Calculations on the (100) surface of D022 VPd3 [I4/mmm] (3.8 Å film) with GGA-PBEsol yield a net magnetization of 0.39 μB/atom.
With GGA-PBE, we obtain for Zr2NbMn8Al [#156] (remark: doubtful) a net magnetization of 0.08 μB/atom.
With r²SCAN, we obtain for the (010) surface plane of TiRuO4 [#65] (6.7 Å thick) a net magnetization of 0.33 μB/atom.
With revPBE, we obtain for the (101) surface of KFe2As2 [I4/mmm] (3.6 Å film) a net magnetization of 0.87 μB/atom.
With HSE, we obtain for KRbNiO2 [#63] a net magnetization of 0.40 μB/atom.
With LDA, we obtain for a sheet of 1T-CrTe2 [P-3m1] (2 layers) a net magnetization of 0.83 μB/atom.
With GGA-PBEsol, we obtain for the (11-20) surface plane of FeCo2 [#164] (4.9 Å thick) a net magnetization of 2.08 μB/atom.
With PBE+U, we obtain for MnCo2ZnF8 [Pm] a net magnetization of 0.92 μB/atom.
With LDA, we obtain for a two-dimensional structure of CdI2-type CoO2 (number of layers: 1) a net magnetization of 0.33 μB/atom.
Calculations on the (111) surface of L12 AlFe3 [Pm-3m] (4.2 Å film) with GGA-PBE yield a net magnetization of 1.78 μB/atom.
Calculations on L10-ordered MnGa with GGA-PBE yield a net magnetization of 1.24 μB/atom.
With GGA-PBE, we obtain for a (001) film of NiCu4 (about 11 Å thick ({311} on the underlying cubic axes), with Fe for the outermost Cu) a net magnetization of 0.67 μB/atom.